titanium disilicide (No. 70), C54 structure, axes b < a < c, in biaxial tension in (010), equal strains in the plane, free along its normal by DFT-r2SCAN → distance between the Ti-Si neighbours that the load stretches most (at 0% biaxial strain) 2.778 Å, distance between the Ti-Si neighbours that the load stretches most (at 0.8% biaxial strain) 2.804 Å, distance between the Ti-Si neighbours that the load stretches most (at 2% biaxial strain) 2.845 Å, distance between the Ti-Si neighbours that the load stretches most (at 4% biaxial strain) 2.917 Å, distance between the Ti-Si neighbours that the load stretches most (at 6% biaxial strain) 2.998 Å, distance between the Ti-Si neighbours that the load stretches most (at 8% biaxial strain) 3.094 Å